Formula & System & Method & Remark & Result \\
\hline
GaSb:Cd (F-43m, N_Cd = 2.7×10²⁰ cm⁻³, 1.56% of Ga sites) & ordered neutral dopants, r2SCAN+rVV10 lattice parameters of the pristine host, spin-orbit coupling neglected & DFT (r2SCAN) & not checked against measurements & height of the L valley above the bottom of the conduction band in the pure host 0.194 eV; doping-induced shift of the L valley relative to the conduction band edge -0.004 eV; E$_{Δ}$ − E$_{CBM}$ (undoped, valley at k = 0.81 k$_{X}$) 0.558 eV; dopant-induced change in the offset from the band edge of the conduction valley at 0.81 of the Γ–X line -0.004 eV \\
ZnTe:Li (F-43m, N_Li = 5.6×10²⁰ cm⁻³, 3.12% of Zn sites) & ordered neutral dopants, r2SCAN+rVV10 lattice parameters of the pristine host, spin-orbit coupling neglected & LAK on r²SCAN geometries & not checked against measurements & height of the L valley above the bottom of the conduction band in the pure host 0.255 eV; doping-induced shift of the L valley relative to the conduction band edge -0.001 eV \\
GaP:B (F-43m, N_B = 7.7×10²⁰ cm⁻³, 3.12% of Ga sites) & neutral dopants arranged periodically, fixed undoped r2SCAN cell, without spin-orbit interaction & DFT (r2SCAN) & not checked against measurements & height of the L valley above the bottom of the conduction band in the pure host 0.184 eV; doping-induced shift of the L valley relative to the conduction band edge -0.020 eV; energy of the zone-centre electron valley measured from the conduction-band edge, without doping 0.486 eV; Gamma-valley energy shift with respect to the CB edge due to doping 0.021 eV \\
GaP:Be (F-43m, N_Be = 7.7×10²⁰ cm⁻³, 3.12% of Ga sites) & neutral dopants arranged periodically, fixed undoped r2SCAN cell, without spin-orbit interaction & DFT (r2SCAN) & not checked against measurements & height of the L valley above the bottom of the conduction band in the pure host 0.184 eV; doping-induced shift of the L valley relative to the conduction band edge -0.002 eV; energy of the zone-centre electron valley measured from the conduction-band edge, without doping 0.486 eV; Gamma-valley energy shift with respect to the CB edge due to doping 0.005 eV \\
GaSb:N (F-43m, N_N = 5.5×10²⁰ cm⁻³, 3.12% of Sb sites) & ordered neutral dopants, r2SCAN+rVV10 lattice parameters of the pristine host, spin-orbit coupling neglected & DFT (r2SCAN) & not checked against measurements; the doped cell is a semimetal & height of the L valley above the bottom of the conduction band in the pure host 0.194 eV; E$_{Δ}$ − E$_{CBM}$ (undoped, valley at k = 0.81 k$_{X}$) 0.557 eV \\
Ga-substituted ZnTe (F-43m, Zn-site dopant fraction 6.25%, dopant concentration 1.1×10²¹ cm⁻³) & ordered neutral dopants, r2SCAN+rVV10 lattice parameters of the pristine host, spin-orbit coupling neglected & DFT (r2SCAN) & not checked against measurements; its carriers are neither clearly free nor bound & height of the L valley above the bottom of the conduction band in the pure host 0.355 eV \\
SiGe (F-43m) with V on 3.12% of the Ge sites (7.3×10²⁰ cm⁻³) & ordered alloy, periodic array of neutral dopants, at the undoped r2SCAN lattice, no spin-orbit coupling & LAK on r²SCAN geometries & not checked against measurements & height of the L valley above the bottom of the conduction band in the pure host 0.451 eV; doping-induced shift of the L valley relative to the conduction band edge 0.005 eV \\
P-substituted ZnTe (F-43m, Te-site dopant fraction 6.25%, dopant concentration 1.1×10²¹ cm⁻³) & ordered neutral dopants, r2SCAN+rVV10 lattice parameters of the pristine host, spin-orbit coupling neglected & DFT (r2SCAN) & not checked against measurements & height of the L valley above the bottom of the conduction band in the pure host 0.355 eV; doping-induced shift of the L valley relative to the conduction band edge 0.037 eV \\